DFT results

r²SCAN run on trigonal VO2 (#164) finished: smallest principal value of the plasma frequency tensor = 0.32 eV, largest principal plasma frequency = 2.09 eV, ω_p,a = 2.09 eV, plasma frequency along the b axis = 2.09 eV, plasma frequency for light polarized along c = 0.32 eV, rms Fermi velocity = 1.37 10⁵ m/s